Calculated properties

MgCd2O3 [Cm, no. 8] by PBE -> calculated density 5.381 g/cc, ⟨d_NN⟩ 2.088 Å, lattice parameter along the a axis 12.92 Å, b lattice parameter 3.511 Å, cell length c 8.331 Å, interaxial angle β in the conventional cell 103.9 degrees
Hf3Se5Te [Cm], sheet, 1 layer by PBE+D3(BJ) (remark: doubtful: the gap is so narrow that the bands may be crossed or inverted) -> calculated smallest valence-to-conduction band gap at the same k-point 0.233 eV